Crystal, Symmetry, Method, Interband ε2 (0.5 eV), Interband ε2 (0.75 eV), Interband ε2 (1 eV), Interband ε2 (1.25 eV), Interband ε2 (1.5 eV), Interband ε2 (2 eV)
rhombohedral Ge3 Pt2, "R-3c, No. 167", r2SCAN, 51, 58, 44, 39, 27, 21